BaAuZn2Si (I4mm), In substituting for Zn, 1 in 10 / r2SCAN / substitution energy: -0.05 eV
ordered CdS0.6Se0.4 (Cm), tellurium substituting for sulfur (site 1 of 2), substitution level 1/9 / PBEsol / substitution energy: 0.67 eV
double perovskite NaLaFeWO6, zirconium substituting for lanthanum, substitution level 1/4 / r2SCAN+rVV10 (remark: doubtful: it includes the strain energy of another functional's geometry) / substitution energy: 1.78 eV
D022 TaPd3 (I4/mmm), manganese substituting for palladium (site 1 of 2), substitution level 1/27 / PET-OMat-S (machine-learned potential) / substitution energy: 0.93 eV
In3N2P (P1), silicon substituting for nitrogen (site 2 of 4), substitution level 1/16 / HSE06 (remark: doubtful) / substitution energy: 1.28 eV
ordered Cd0.75Hg0.25Se0.5Te0.5 (Cmm2), arsenic substituting for tellurium, substitution level 1/8 / LAK (remark: doubtful: it includes the strain energy of another functional's geometry) / substitution energy: 1.48 eV
Ag2TlAlS4 (I-4), Si substituting for Al, 1 in 4 / PET-OMat-S+D3(BJ) (machine-learned potential) / substitution energy: 1.16 eV
La4InTe3 (I4/mmm), Pb substituting for In, 1 in 4 / HSE06 / substitution energy: -0.65 eV
Ga2Al4N3P3 (Cm), silicon substituting for gallium (4-fold site), substitution level 1/4 / PBEsol / substitution energy: 0.36 eV
Li2PbGeCl6 (R3), zinc substituting for lithium (site 1 of 2), substitution level 1/6 / r2SCAN / substitution energy: 3.68 eV
BeZnGe2As4 (I-42m), tellurium substituting for arsenic, substitution level 1/16 / r2SCAN (remark: doubtful) / substitution energy: 0.66 eV
Sc5Pt4Zn (P4/mmm), gold substituting for platinum (next to 5 Pt, 8 Sc and 1 Zn), substitution level 1/16 / MACE-MPA-0 (machine-learned potential) / substitution energy: 0.92 eV
Ti4Pt3 (R-3), Mo substituting for Ti (site 2 of 3), 1 in 16 / HSE06 / substitution energy: 0.00 eV
InGa5Sb6 (P-4m2), mercury substituting for gallium (site 3 of 3), substitution level 1/10 / r2SCAN+SOC (remark: doubtful: it includes the strain energy of another functional's geometry) / substitution energy: 0.84 eV
WSeTe (Pmmn), bismuth substituting for selenium, substitution level 1/8 / SevenNet-0 (machine-learned potential) (remark: doubtful: it includes the strain energy of another functional's geometry) / substitution energy: 1.35 eV
smirnite (Bi2TeO5), hafnium substituting for bismuth (3-fold site), substitution level 1/8 / r2SCAN+D3(BJ)-ATM / substitution energy: -4.97 eV
RuB2 (Pmmn), gallium substituting for ruthenium, substitution level 1/8 / HSE06 / substitution energy: 3.84 eV
ordered GaP0.25As0.75 (P-4m2), germanium substituting for phosphorus, substitution level 1/4 / HSE06 (remark: doubtful: it includes the strain energy of another functional's geometry) / substitution energy: 1.83 eV
C11b Cr2Al, sodium substituting for chromium, substitution level 1/18 / r2SCAN / substitution energy: 3.70 eV
D024 TiPd3, lithium substituting for palladium (site 2 of 2), substitution level 1/36 / HSE06 / substitution energy: 0.87 eV
TiCoNiCu (Pmmm), Au substituting for Ni, 1 in 8 / HSE06 / substitution energy: 0.94 eV
C15 NbCo2, magnesium substituting for niobium, substitution level 1/8 / PET-OMat-S (machine-learned potential) / substitution energy: 0.34 eV
Ta3CN2 (P-6m2), silicon substituting for carbon, substitution level 1/8 / r2SCAN / substitution energy: 3.84 eV
SrAu2Ge2 (Cmme), Al substituting for Ge (4-fold site), 1 in 12 / r2SCAN / substitution energy: -0.60 eV